Q: What does GGA-PBEsol give for the (100) surface of Hf2Rh2Au [P4/mbm] (7.4 Å film) (remark: doubtful)?
A: The density of states within about 0.2 eV of the Fermi energy is 0.668 states/eV per atom.

Task: estimate the SevenNet-0 (machine-learned potential) result for ZnN₆ [C2].
Answer: E_form 0.31 eV per atom
In experiments on ZnN6 (phase not stated), the formation enthalpy is 52 kcal/mol (298.15 K).

Q: What does LDA give for the neutral tin self-interstitial in SnZrGe₂O₇ [C2] (relative to the pure elements, supercell of 33 atoms) (remark: doubtful: it includes the strain energy of another functional's geometry)?
A: The ΔEf is 2.62 eV.

Task: estimate the GAM result for chalcopyrite-type ZnSnSb₂.
Answer: E_form -0.02 eV per atom

Q: What does HSE06 give for Sc substituting for Ta in TaFe4Zn [F-43m] (1 in 4)?
A: The density of states within about 0.4 eV of the Fermi energy is 0.497 states/eV per atom, the spin polarisation in the vicinity of the Fermi level is -26.45 %, the total magnetic moment per cell is 40.28 μB and the highest spin moment of any atom is 3.040 μB.

Task: estimate the WC result for Pd2NiF8 [C2/m] (remark: not the ground state).
Answer: calculated band gap 0.00 eV

Q: What does LDA give for a (101) slab of delta′-Ti₂N (film thickness 3.7 Å) (remark: doubtful: it includes the strain energy of another functional's geometry)?
A: The E_surf is 2.79 J/m^2.

Q: What does r²SCAN give for a (100) slab of YZnGa₃ [I4mm] (film thickness 8.3 Å)?
A: The WF is 4.25 eV.

Q: What does HSEsol give for vanadium-site antimony in SrVO₃ [P2₁/m] (site fraction 1/6)?
A: The calculated occupied-unoccupied gap is 1.471 eV, the total magnetic moment per cell is 4 μB and the highest spin moment of any atom is 0.785 μB.

Task: estimate the r²SCAN result for a (0001) slab of TaAlSi [P3₂12] (film thickness 11.2 Å).
Answer: average nearest-neighbor distance 2.622 Å, slab thickness between the outermost nuclei 8.958 Å and shortest interatomic distance 2.606 Å

Q: What does HSE06 give for a neutral Cd-on-Sn antisite in PbCdSn2Se4 [Pmmm] (32-atom cell)?
A: The calculated occupied-unoccupied gap is 0.000 eV.

Task: estimate the rVV10 result for selenium-site bromine (site 1 of 3) in TaSn₂S₃Se₃ [P3m1] (16.7% Br substitution).
Answer: density of states within about 0.4 eV of the Fermi energy 0.366 states/eV per atom